{"compound": "technetium nickel boride (TcNi2B2)", "space_group": "Imm2, orthorhombic", "method": "r²SCAN", "volume [A^3/atom]": 9}
{"compound": "zinc chromium fluoride (ZnCrF4)", "space_group": "P3, trigonal", "method": "r2SCAN+U", "volume [A^3/atom]": 12}
{"compound": "calcium tungsten indium arsenide (Ca3WInAs5)", "space_group": "Cm, monoclinic", "method": "r²SCAN", "volume [A^3/atom]": 25}
{"compound": "PtSbTe", "space_group": "P213, cubic", "system": "nonmagnetic calculation", "method": "r2SCAN+rVV10", "volume [A^3/atom]": 24}
{"compound": "Ca4SnO5", "space_group": "P21/m", "method": "r²SCAN", "volume [A^3/atom]": 15}
{"compound": "intermetallic Li2PtCu", "space_group": "F-43m, cubic", "method": "r²SCAN", "volume [A^3/atom]": 13}
{"compound": "intermetallic VMo2Cr", "space_group": "P4/nmm, tetragonal", "method": "r²SCAN", "volume [A^3/atom]": 14}
{"compound": "scandium aluminum nitride (Sc2AlN3)", "space_group": "P3m1, trigonal", "method": "r²SCAN", "volume [A^3/atom]": 11}
{"compound": "gallium hafnium tantalum nitride (Ga2HfTaN5)", "space_group": "P63mc, hexagonal", "method": "r²SCAN", "volume [A^3/atom]": 12}
{"compound": "intermetallic Rh2MnAl", "space_group": "P4/mmm, tetragonal", "method": "r²SCAN", "volume [A^3/atom]": 14}
{"compound": "intermetallic Co3ZnAl2", "space_group": "P4/mmm, tetragonal", "method": "GGA-PBEsol", "volume [A^3/atom]": 11}
{"compound": "iron rhenium oxide (FeReO4)", "space_group": "P21212, orthorhombic", "method": "r2SCAN+U", "volume [A^3/atom]": 11}
{"compound": "WZnSiN4", "space_group": "P21, monoclinic", "method": "r²SCAN", "volume [A^3/atom]": 13}
{"compound": "intermetallic CaNdNi6", "space_group": "P3m1, trigonal", "method": "r²SCAN", "volume [A^3/atom]": 14}
{"compound": "cobalt nickel phosphide (CoNi2P)", "space_group": "P4/nmm, tetragonal", "method": "r2SCAN+rVV10", "volume [A^3/atom]": 11}
{"compound": "sodium iridium silicide (NaIrSi)", "space_group": "P4/nmm, tetragonal", "method": "r2SCAN+rVV10", "volume [A^3/atom]": 19}
{"compound": "HfB (hafnium monoboride)", "space_group": "Cmcm, orthorhombic", "method": "r²SCAN", "volume [A^3/atom]": 13}
{"compound": "ZrMnGeN3", "space_group": "Pc, monoclinic", "method": "r²SCAN", "volume [A^3/atom]": 12}
{"compound": "Na3VO4·3H2O", "space_group": "R3", "method": "r²SCAN", "volume [A^3/atom]": 9}
{"compound": "Y2C3Sb", "space_group": "Pc", "method": "r2SCAN+rVV10", "volume [A^3/atom]": 18}
{"compound": "lanthanum silver antimonide (LaAg3Sb2)", "space_group": "Pmma, orthorhombic", "method": "r2SCAN+rVV10", "volume [A^3/atom]": 23}
{"compound": "AlGe5Bi2", "space_group": "P63/mmc, hexagonal", "method": "r2SCAN+rVV10", "volume [A^3/atom]": 28}
{"compound": "PON (phosphoryl nitride)", "space_group": "Cmcm, orthorhombic", "method": "r²SCAN", "volume [A^3/atom]": 8}
{"compound": "calcium hafnium arsenide (Ca4HfAs4)", "space_group": "Cm, monoclinic", "method": "r²SCAN", "volume [A^3/atom]": 26}